First-principles data

crystal & space group & functional & result \\
\hline
BiPtCa$_{4}$O & I4mm, #107 & r²SCAN+rVV10 & first-neighbor distance r(Ca–O) 2.31 Å; first-neighbor distance r(Ca–Pt) 2.85 Å; first-neighbor distance r(Ca–Bi) 3.17 Å \\
Pt$_{6}$PdMg$_{2}$ & P4$_{2}$/mnm, #136 & r2SCAN & Drude plasma energy ħΩ_p 2.98 eV; root mean square (RMS) electron velocity on the Fermi surface 3.26 ×10⁵ m/s; product of resistivity and mean free path 20.3 ×10⁻¹⁶ Ω m²; lowest free-carrier plasma energy 2.86 eV; ω$_{p}$,max 3.03 eV; ρλ product along the best axis 18.9 ×10⁻¹⁶ Ω m² \\
AlCa$_{3}$N$_{3}$ & Cmce, #64 & r2SCAN & K$_{0}$ 108 GPa \\
triclinic niobium trisulfide & - & r²SCAN+rVV10 & m$_{h}$* (32° from b*) 1.4 m_e; m$_{h}$ at 32° to the (001) plane normal 1.6 m_e; hole mass 2° off the a-axis 10 m_e \\
AgPt$_{15}$Pd$_{4}$ & P4/mmm, #123 & r2SCAN & reflectivity for light of wavelength 450 nm 72 %; reflectivity for light of wavelength 550 nm 76 %; reflectivity for light of wavelength 633 nm 79 %; reflectivity for light of wavelength 650 nm 78 % \\
AuHf$_{4}$C$_{2}$Sb & P-6m2, #187 & r2SCAN & Im ε$_{inter}$ at ħω = 0.5 eV 71; Im ε$_{inter}$ at ħω = 0.75 eV 68; Im ε$_{inter}$ at ħω = 1 eV 34; Im ε$_{inter}$ at ħω = 1.25 eV 33; Im ε$_{inter}$ at ħω = 1.5 eV 22; Im ε$_{inter}$ at ħω = 2 eV 17 \\
Pt$_{2}$BaSb$_{2}$ & P2$_{1}$/m, #11 & r2SCAN & E$_{form}$ -0.90 eV/atom \\
CoNb$_{6}$As$_{2}$ & P-62m, #189 & r2SCAN & first-neighbor distance r(Nb–Co) 2.46 Å; first-neighbor distance r(Nb–As) 2.70 Å \\
Al$_{5}$Mn$_{2}$V & I4/mmm, #139 & r2SCAN & E$_{form}$ -0.30 eV/atom \\
InHg$_{2}$RbI$_{4}$ & P1, #1 & r²SCAN+rVV10 & 4p-projected electron count per Rb site in the occupied bands 6.0; band center ε_4p − E$_{VBM}$ of occupied Rb states -10.62 eV; 5d-projected electron count per Hg site in the occupied bands 10; band center ε_5d − E$_{VBM}$ of occupied Hg states -4.78 eV; 5s-projected electron count per In site in the occupied bands 1.1; band center ε_5s − E$_{VBM}$ of occupied In states -6.23 eV \\
ordered Hf$_{0.5}$Zr$_{0.5}$Al & Amm2, #38 & r2SCAN & N(E$_{F}$) with SOC 0.55 per eV per atom; cohesive energy E$_{c}$ including the spin-orbit interaction 5.18 eV/atom \\
Sb(SO4)2 & P-3m1 & r²SCAN+rVV10 & 5s-projected local density of states at the Fermi level per eV per antimony atom 0.79; 5p-projected local density of states at the Fermi level per eV per antimony atom 0.001; 3p-projected local density of states at the Fermi level per eV per sulfur atom 0.025; 2p-projected local density of states at the Fermi level per eV per oxygen atom 0.096 \\
ZnAgCa$_{2}$ & P2$_{1}$/m, #11 & r2SCAN & mean atomic volume 26.6 Å³ per atom \\
C16H20CoMo6N6O22 & P-1 & HSE06 & theoretical smallest direct gap 3.00 eV \\
NaCdInCl6 & P-31c & r²SCAN+rVV10 & mean atoms-in-molecules (AIM) charge on Na 0.89 e; mean atoms-in-molecules (AIM) charge on Cd 1.23 e; mean atoms-in-molecules (AIM) charge on In 1.76 e; mean atoms-in-molecules (AIM) charge on Cl -0.65 e \\
C$_{22}$H$_{18}$CuN$_{2}$O$_{18}$Yb$_{2}$ & P-1, #2 & HSE06 & theoretical smallest direct gap 3.89 eV \\
GaPd$_{8}$Te$_{2}$ & Immm, #71 & r2SCAN & mean atomic volume 16.8 Å³ per atom \\
Pd$_{4}$Cu$_{3}$SrO$_{12}$ & Im-3, #204 & r²SCAN+U & mean atomic volume 10.5 Å³ per atom \\
CuRh$_{6}$Ni$_{5}$ & Immm, #71 & r2SCAN & μ_Cu 0.13 μB \\
Sb$_{2}$P$_{4}$O$_{13}$ & C2/c, #15 & r²SCAN+rVV10 shifted to the HSE06 gap & energy at which direct absorption first reaches 1 per micrometre 5.98 eV; theoretical onset energy in excess of the band gap E$_{g}$ 0.03 eV; energy at which direct absorption first reaches 10 per micrometre 6.16 eV; α$_{dir}$(589 nm) 0.00 per μm; ideal solar conversion efficiency of a 0.5 micron thick PV cell without phonon-assisted absorption 0.0 % \\
BaAg2RuBr8 & P-1 & r²SCAN+rVV10 & average Bader volume per Ag atom 20.4 Å³; average Bader volume per Ba atom 27.5 Å³; average Bader volume per Ru atom 14.1 Å³; average Bader volume per Br atom 32.5 Å³ \\
C$_{13}$H$_{8}$ClCuN$_{5}$O & P2$_{1}$/m, #11 & r²SCAN+rVV10 shifted to the HSE06 gap & refractive index in the long-wavelength limit 1.85; ε$_{∞}$ 3.43; real refractive index (589 nm) 1.90; Δn (long-wavelength limit) 0.492; birefringence Δn at 589 nm 0.538; Abbe value 25 \\
Al$_{2}$Sr$_{3}$N$_{4}$ & Pnna, #52 & r2SCAN & pressure coefficient of the band gap dE_g/dP 41.7 meV/GPa; theoretical change in band gap per unit volumetric strain -3.88 eV; theoretical direct-gap volume deformation potential a$_{V}$ -3.89 eV; incompressibility K 93.1 GPa \\
MnTl$_{2}$Cl$_{5}$ & Cm, #8 & r²SCAN+U+rVV10 shifted to the HSE06 gap & theoretical onset energy in excess of the band gap E$_{g}$ 0.34 eV; energy at which direct absorption first reaches 10 per micrometre 2.27 eV; α$_{dir}$(589 nm) 0.00 per μm; ideal solar conversion efficiency of a 0.5 micron thick PV cell without phonon-assisted absorption 14.2 % \\